First-principles data

Cu contact on Ga2AsSb(110) by r2SCAN with HSE06 band edges (remark: this method failed a lab check: a barrier's change between two contacts on one III–V crystal; this method failed a lab check: a barrier's change between two nitrides or other such compounds on Si or Ge) -> barrier height ΦBn 0.13 eV, barrier height ΦBp 0.28 eV
ScRu contact on Cd2SeTe(110) by r2SCAN with HSE06 band edges (remark: this method failed its lab check) -> barrier height ΦBn -0.27 eV, barrier height ΦBp 1.37 eV
Pt(001) on corundum-structured Al2O3(0001) by r2SCAN+rVV10 with HSE06 band edges -> barrier height ΦBn 5.88 eV
Pm-3m LaPb3(100) on R-3c Al2O3(01-12) by r2SCAN+rVV10 with HSE06 band edges (remark: this method failed a lab check: a barrier's change between two metals on one substrate) -> barrier height ΦBn 3.13 eV, barrier height ΦBp 5.07 eV
Mo(110) on MgTiO3(10−14) by r2SCAN+rVV10 with HSE06 band edges -> barrier height ΦBn 0.90 eV
TaPd2 on β-Ga2O3(010) by r2SCAN with HSE06 band edges (remark: this method failed its lab check) -> barrier height ΦBn 0.35 eV, barrier height ΦBp 3.83 eV
GdSi2 contact on Si(001), with interfacial Sr by r2SCAN with HSE06 band edges (remark: this method failed its lab check; 4f levels left out) -> barrier height ΦBn 0.48 eV, barrier height ΦBp 0.64 eV
amorphous Ta0.8Sn0.2O2.4 deposited on ML WSe2 by r2SCAN with hybrid band edges (remark: a learned potential made the glass; this method failed its lab check) -> CBO (Ta0.8Sn0.2O2.4 relative to WSe2) 0.454 eV, VBO (WSe2 relative to Ta0.8Sn0.2O2.4) 3.307 eV